1T-HfSe2 in #164, under uniaxial strain of -0.5% in the [0001] direction / r²SCAN+D3(BJ) / a-axis length 3.745 Å / length of lattice vector c 6.168 Å / crystal density 7.458 g/cm³ / mean NN distance 2.662 Å / shortest Hf–X distance (X in the first shell) 2.662 Å / first-shell Hf bond distance (max.) 2.662 Å [lab value: unstrained HfSe2 (P-3m1): density 7.46 g/cm³; unstrained HfSe2 (octahedral coordination, P-3m1): a = 3.748, c = 6.159 Å]
Al2B2AsP3 in #6 / DFT-r2SCAN / a-axis length 5.830 Å / unit-cell parameter b 3.525 Å / length of lattice vector c 6.364 Å / crystal density 3.091 g/cm³ / mean NN distance 2.086 Å / β (conventional cell) 90.17 deg
Na2CuAs in #63, under uniaxial strain of -1% in the [001] direction / DFT-HSE06 / a-axis length 8.840 Å / unit-cell parameter b 7.222 Å / length of lattice vector c 5.285 Å / crystal density 3.631 g/cm³ / mean NN distance 2.678 Å / shortest As–X distance (X in the first shell) 2.339 Å
CdGa2SnO6 in #164 / r²SCAN+D3(BJ) / a-axis length 3.208 Å / crystal density 6.431 g/cm³ / mean NN distance 1.949 Å
MgCd2ZnO4 in #74 / DFT-r2SCAN / a-axis length 6.326 Å / unit-cell parameter b 6.345 Å / length of lattice vector c 8.975 Å / crystal density 6.978 g/cm³ / mean NN distance 2.196 Å
Co2NiAl in #123, under uniaxial strain of -3% in the [110] direction / DFT-r2SCAN / a-axis length 3.379 Å / length of lattice vector c 3.876 Å / crystal density 7.640 g/cm³ / mean NN distance 2.352 Å / shortest Al–X distance (X in the first shell) 2.352 Å / first-shell Al bond distance (max.) 2.571 Å
Sc4As3S in Cmmm, -1% biaxial strain in the (001) plane / DFT-r2SCAN / a-axis length 7.583 Å / unit-cell parameter b 10.71 Å / length of lattice vector c 3.850 Å / crystal density 4.637 g/cm³ / mean NN distance 2.676 Å / shortest Sc–X distance (X in the first shell) 2.670 Å
ZrTiSi in #139 / DFT-r2SCAN / a-axis length 3.778 Å / length of lattice vector c 14.76 Å / crystal density 5.271 g/cm³ / mean NN distance 2.710 Å